DFT results

Formula, Symmetry, Case, Theory, Result
bismuth rhodium telluride (BiRh2Te3), #4, (001) surface, "BEEF-vdW, on RPBE's structures", C adsorption energy (BEEF-vdW) 4.06 eV; ΔE_CH3* (BEEF-vdW) 0.75 eV; BEEF-vdW adsorption energy of C relative to that of CH3 3.31 eV
orthorhombic nickel monogermanide(011) slab, #62, slab: large, "BEEF-vdW, on RPBE's structures", C adsorption energy (BEEF-vdW) 3.02 eV; ΔE_CH3* (BEEF-vdW) 0.30 eV; BEEF-vdW adsorption energy of C relative to that of CH3 2.72 eV
intermetallic TiPtGa(0001) slab, #194, -, "BEEF-vdW, on RPBE's structures", C adsorption energy (BEEF-vdW) 2.36 eV
nickel rhodium germanide (NiRhGe2), #31, "(101) surface, slab: large", "BEEF-vdW, on RPBE's structures", C adsorption energy (BEEF-vdW) 2.87 eV; ΔE_CH3* (BEEF-vdW) 0.19 eV; BEEF-vdW adsorption energy of C relative to that of CH3 2.68 eV